Simulation summary

- K2CoFeO4 (Pc): r²SCAN+U formation energy from the elements -1.60 eV/atom